Computed values

[r²SCAN+D4] rhombohedral Sb4As2Te3 [R-3m]: formation energy = -0.02 eV per atom
[DFT-r2SCAN] monoclinic Ga3Ge2 [C2/c]: formation energy = 0.04 eV per atom
[DFT-r2SCAN] monoclinic Ta3C [P21/m]: formation energy = -0.44 eV per atom
[DFT-r2SCAN] orthorhombic HfZr2N4 [Pnma]: formation energy = -1.84 eV per atom
[DFT-r2SCAN] monoclinic ordered Ta0.5Nb0.5Os4 [P21/m], NM calculation: formation energy = -0.07 eV per atom
[r²SCAN+rVV10] monoclinic AgAsSe3 [P21]: formation energy = -0.07 eV per atom
[DFT-r2SCAN] triclinic BaCoGaN2 [P1]: formation energy = -0.50 eV per atom
[r²SCAN+rVV10] tetragonal Cs2FeVSe4 [P4222]: formation energy = -1.09 eV per atom
[DFT-r2SCAN] trigonal PtAlNbO6 [P312]: formation energy = -2.12 eV per atom
[r²SCAN+U+rVV10] orthorhombic TlFeI3 [Pnma]: formation energy = -0.56 eV per atom
[DFT-r2SCAN] monoclinic Ni3AlSn [C2/m]: formation energy = -0.38 eV per atom
[DFT-r2SCAN] sinhalite (MgAlBO4): formation energy = -3.03 eV per atom
[DFT-r2SCAN] Hf2Mo2N [P4/mmm]: formation energy = -0.78 eV per atom
[DFT-r2SCAN] LaNiSi [P-6m2]: formation energy = -0.72 eV per atom
[DFT-r2SCAN] CaMnGeO5 [C2/c]: formation energy = -2.35 eV per atom
[r²SCAN+rVV10] monoclinic TaS3 [P21/m]: formation energy = -0.92 eV per atom